Simulation summary

formula  space group  system  method  remark  highest phonon wavenumber at q = 0 (without LO–TO splitting) [1/cm]
Na2PdClBr3  Amm2  -  DFT-PBEsol  without LO-TO splitting  314
PdAuMg  I4mm, tetragonal  -  DFT-PBEsol  without LO-TO splitting  252
W4MoN5  P-6m2  -  DFT-PBEsol  without LO-TO splitting  491
SnZr3STe7  P3m1  -  rVV10  without LO-TO splitting  251
In2Ga2PSb3  Cm, monoclinic  at p = 3 GPa  DFT-PBEsol  without LO-TO splitting  353
Sr3NbSn2O9  P-3m1, trigonal  -  MACE-MPA-0 (machine-learned potential)  without LO-TO splitting  658
foordite tin niobate  -  uniaxial ε_[100] = -3.6%, ε_⊥ = 0  DFT-PBEsol  without LO-TO splitting  890
Ba2SrRuO6  I4/m  -0.5% biaxial strain in the (001) plane  DFT-PBEsol  not the ground state; without LO-TO splitting  733
WAlS4  Cmmm, orthorhombic  [100]–[001] shear strain: +1.8%  DFT-PBEsol  without LO-TO splitting  436
In2Al2NAs3  Amm2, orthorhombic  -  DFT-r2SCAN  without LO-TO splitting  597
Hg2Zn3S5  R3m, rhombohedral  -  DFT-PBEsol  without LO-TO splitting  334
TiP  Fm-3m  -  DFT-r2SCAN  without LO-TO splitting  339
SnGe2Se6  C2/m, monoclinic  same cell size and shape as SnPt2Se6  r²SCAN+rVV10  without LO-TO splitting  271
CaMg5Se6  C2/m  -1% biaxial strain in the (100) plane  DFT-r2SCAN  without LO-TO splitting  323
Mg2ZnBN3  P63/mmc, hexagonal  -  DFT-PBEsol  without LO-TO splitting  1835
KAgBr2  P4/nmm, tetragonal  -  DFT-PBEsol  without LO-TO splitting  174
TiGaB  P-6m2, hexagonal  +0.5% (0001) biaxial strain  DFT-r2SCAN  without LO-TO splitting  624
Mo2Si3C5  R3m  -  DFT-PBEsol  without LO-TO splitting  788
linzhiite (iron disilicide)  -  +2% [001] uniaxial strain  HSEsol  without LO-TO splitting  552
CuAl  Pmmm, orthorhombic  same cell size and shape as PtAl  rVV10+SOC  without LO-TO splitting  186
Fr2TlScCl6  Fm-3m, cubic  -  DFT-HSE06  without LO-TO splitting  285
WMoIrCu  Pmmm, orthorhombic  -  DFT-PBEsol  without LO-TO splitting  235
AlGa3Te6  P1, triclinic  -  DFT-r2SCAN  without LO-TO splitting  342
GaAlNP  P3m1, trigonal  -  DFT-PBEsol  without LO-TO splitting  661